DFT results

| Compound | Space group | Case | Method | Formation energy [eV per atom] | measured |
|---|---|---|---|---|---|
| triclinic Cs₁₂Ba₆MnMo₁₁O₄₈ | P1 | - | r2SCAN+U | -2.37 | - |
| hexagonal Fe₄GeO₈ | P6₃mc | - | DFT-r2SCAN | -1.63 | - |
| hexagonal ScMoCrMn₃ | P6₃mc | - | DFT-r2SCAN | 0.03 | - |
| trigonal CsKNaSb | P3̄m1 | - | HSEsol | -0.50 | - |
| monoclinic CuSc₂O₃(TeO₃) | P2₁/c | - | r2SCAN+rVV10 | -2.41 | - |
| orthorhombic Ba₄CuO₄ | Cmcm | - | DFT-r2SCAN | -2.40 | - |
| orthorhombic Co₅Pd₃ | Cmmm | - | DFT-r2SCAN | 0.14 | - |
| triclinic SbSiTe₄ | P1̄ | - | r2SCAN+rVV10 | -0.04 | - |
| rhombohedral Mg₄V₇Tc₅O₂₄ | R3 | - | DFT-r2SCAN | -2.34 | - |
| monoclinic Nd₂Tb₄O₈(O₂) | P2/m | - | DFT-r2SCAN | -3.53 | - |
| monoclinic Ca₂Fe₂TaN₅ | C2 | - | DFT-HSE06 | -0.84 | - |
| triclinic PtZrIrS₅ | P1̄ | - | r2SCAN+rVV10 | -0.89 | - |
| monoclinic Li₂Fe₃N₃ | Cm | - | DFT-r2SCAN | -0.19 | - |
| monoclinic V₂MoO₇ | P2₁/c | - | r2SCAN+U+rVV10 | -2.20 | - |
| P2O5 | C2 | - | B3LYP | -2.03 | P4O10 (phase not stated): formation enthalpy = -2984 kJ/mol (298 K, relative to white P) |
| hexagonal CoAlB | P6̄2m | - | DFT-r2SCAN | -0.28 | - |
| triclinic Mg₂WSe₅ | P1̄ | - | r2SCAN+rVV10 | -0.90 | - |
| triclinic Na₃CoO(CO₃)₂ | P1̄ | - | r2SCAN+U | -1.59 | - |
| trigonal Ca₂SnPF₃ | P3̄m1 | - | DFT-r2SCAN | -2.92 | - |
| CaLa3Mg5 | I41/amd | - | DFT-r2SCAN | -0.08 | - |
| LaAsTe | Pnma | - | r2SCAN+rVV10 | -1.52 | - |
| orthorhombic Mn₃CoP₃ | Cmcm | - | r2SCAN+rVV10 | -0.56 | - |
| triclinic GaCrGeS₅ | P1 | - | r2SCAN+rVV10 | -0.71 | - |
| monoclinic silicon disulfide | P2₁/c | spin-unpolarized | r2SCAN+rVV10 | -0.75 | SiS2 (Ibam): formation enthalpy = -250.6 kJ/mol (298 K) |